Simulation summary

At the r2SCAN+D3(BJ) level, the (100) surface of InAgTe2 (space group P-421m) (7.3 Å film) (remark: doubtful: it includes the strain energy of another functional's geometry) shows a γ_surf of 0.2 J/m2.
According to rev-vdW-DF2, Se6TaTi2 (space group C2/m, no. 12) has a calculated bandgap of 0.0 eV.
At the DFT (PBEsol) level, AsGa3Sb2 (space group P3m1, no. 156) (remark: doubtful) shows an average DOS within approximately ±0.2 eV of the Fermi level of 0.034 states/eV per atom.
According to PET-OMat-S (machine-learned potential), PdPt3Si4 (space group Pmc2_1, no. 26) has a ΔEf of -0.6 eV atom⁻¹.
At the MACE-MPA-0 (machine-learned potential) level, Li4Mg4As3P (space group P-43m) shows a transverse acoustic velocity vT in polycrystalline form of 3.592 km s⁻¹ and a θD^el of 440.6 K.
At the LAK level, a gallium atom occupying a silicon lattice site (site 1 of 2) in GeO8Si3 (space group C2, no. 5) (1/6 substitution) shows a net magnetic moment of the simulation cell (spin only) of 1 μ_B and a largest local magnetic moment (spin contribution) of 0.172 μ_B.
According to DFT (PBEsol), neutral hydrogen in an interstitial position in GeSi3 (space group P3m1, no. 156) (supercell of 48 atoms) has a largest displacement magnitude among host-lattice atoms of 0.465 Å.
According to MACE-MPA-0 (machine-learned potential), Ag3Al12Au (space group Im-3m, no. 229) has a bulk modulus B0 of 81 GPa.